crystal & symmetry & case & theory & remark & ΔE$_{f}$ [eV] \\
\hline
Ga3 Rh1 Si2 Y3 & P31m & $\mathrm{Y_{i}}^{0}$, 27-atom cell, μ$_{i}$ = μ$_{i}$(pure element) & r2SCAN meta-GGA & - & 5.7 \\
O6 Ti2 V1 & P4$_{2}$/mnm & $\mathrm{H_{i}}^{0}$, 36-atom cell, μ$_{i}$ = μ$_{i}$(pure element) & HSE06 hybrid DFT & doubtful: it includes the strain energy of another functional's geometry & 1.6 \\
Ag1 F4 Mg1 & P2$_{1}$/c & $\mathrm{O_{i}}^{0}$, 24-atom cell, μ$_{i}$ = μ$_{i}$(pure element) & MACE-MPA-0 (machine-learned potential) & - & 2.3 \\
La5Ru2Zn & Fmmm & neutral N interstitial, 32-atom cell, from the pure elements & HSE06 hybrid DFT & doubtful: it includes the strain energy of another functional's geometry & -1.4 \\
C1 Hf1 N1 Zr1 & P4mm & $\mathrm{V_{Hf}}^{0}$ (next to 4 C and 2 N), 48-atom cell, μ$_{i}$ = μ$_{i}$(pure element) & PET-OMat-S (machine-learned potential) & - & 5.6 \\
Ag4 As3 Ba2 Bi1 & P$\bar{4}$m2 & $\mathrm{Ag_{As}}^{0}$ (4-fold site), 30-atom cell, μ$_{i}$ = μ$_{i}$(pure element) & PET-OMat-S (machine-learned potential) & - & 0.1 \\
In2 S5 & Cc & $\mathrm{V_{S}}^{0}$ (site 3 of 5), 28-atom cell, In-rich growth conditions & DFT (PBEsol) & - & -0.1 \\
Cd1 Se2 Sn1 & P$\bar{1}$ & $\mathrm{Sn_{i}}^{0}$, 24-atom cell, μ$_{i}$ = μ$_{i}$(pure element) & optB86b-vdW & doubtful: it includes the strain energy of another functional's geometry & 2.3 \\